Simulation summary

We ran DFT-r2SCAN on NaAlH2 (Cmcm) and found that its ΔE_f is -0.15 eV atom⁻¹.
We ran HSEsol on defect chalcopyrite CdGa2S4 (I-4) and found that its magnetization M is 0.00 Bohr magnetons per atom.
We ran r²SCAN linear response, Monte Carlo on Sr3Os2Tc2O12 (C2) (transition: Curie) and found that its T_C (linear response) is 818 K.
When Na₄Ag₃Cl₇ (R3̄m, no. 166) is calculated with DFT-HSE06, the calculated band gap E_g is 3.17 eV.
We ran r²SCAN+rVV10 on CsCaP₃O₉ (Pnma, no. 62) and found that its ρ_calc is 2.90 g cm⁻³, its formation energy with respect to competing phases is -8 meV per atom and its cohesive energy per atom is 5.48 eV atom⁻¹.
When AgBiOI₂ (P4/nmm, no. 129) is calculated with DFT-HSE06, the calculated band gap E_g is 1.30 eV.
When PbSb2O6-type MnSb₂O₆ is calculated with r²SCAN+U+rVV10, the ρ_calc is 6.03 g cm⁻³ and the formation energy with respect to competing phases is 30 meV per atom.
We ran DFT-r2SCAN on Zr₄HgF₂ (P3̄m1, no. 164) and found that its volume per atom is 19.5 Å³ per atom.